Simulation summary

According to r2SCAN, MnCu6Au2 (C2/m, No. 12) has a calculated Eg of 0.00 eV. According to r2SCAN, Ti2PdSn (P4/mmm, No. 123) has an Im ε_inter at ħω = 3 eV of 11 and an Im ε_inter at ħω = 5 eV of 9.7. According to r2SCAN, ordered LaIn0.5Al0.5 (Imm2, No. 44) has an average QTAIM charge of La of 1.04 e, an average QTAIM charge of In of -1.34 e and an average QTAIM charge of Al of -0.74 e. At the r2SCAN level, ScTi2AlN (P4/mmm) shows a principal EFG component Vzz at the Sc site of -5.98 ×10²¹ V/m², an EFG asymmetry (Sc) of 0.00, a magnitude of CQ(Sc) of 31.8 MHz, a highest Sc NQR frequency of 6.82 MHz, a principal EFG component Vzz at the Ti site of -9.74 ×10²¹ V/m² and an EFG asymmetry (Ti) of 0.36. At the r2SCAN+rVV10 level, Ba4PdTeI2 (P2/m, No. 10) shows a net μ_spin (SOC) of 1.65 μB per formula unit. At the r2SCAN level, YZnSbO (P4/nmm, No. 129) shows an electron effective mass of 0.95 m₀. According to r2SCAN, AgCu2SiS4 (I-42m) has a R at λ = 450 nm of 18 %, a R at λ = 550 nm of 14 %, a R at λ = 633 nm of 10 % and a R at λ = 650 nm of 10 %. According to r2SCAN, Cd3(TeO3)2Br2 (C2/m) has a r²SCAN bandgap excluding SOC of 2.97 eV. According to r2SCAN, Ru5Rh3 (Pmm2, No. 25) has an Im ε_inter at ħω = 3 eV of 31 and an Im ε_inter at ħω = 5 eV of 7.2. According to r2SCAN shifted to the HSE06 gap with spin–orbit coupling, K2TlBiF6 (R3, No. 146) has a long-wavelength index of refraction of 1.64, a high-frequency dielectric constant of 2.67, a refractive index at 589 nm of 1.67, an optical anisotropy Δn in the long-wavelength limit of 0.010, a birefringence at 589 nm of 0.011 and an Abbe number Vd of 28. According to r2SCAN, Ca2Pd3Al4Si (P-4m2, No. 115) has a partial DOS of Ca 3d states at EF per eV and Ca atom of 0.42, a partial DOS of Pd 4d states at EF per eV and Pd atom of 0.19, a partial DOS of Al 3p states at EF per eV and Al atom of 0.47 and a partial DOS of Si 3p states at EF per eV and Si atom of 0.22. According to r2SCAN, KLa5S8 (I-4, No. 82) has an energy offset between the first and second valence bands of 0.00 eV.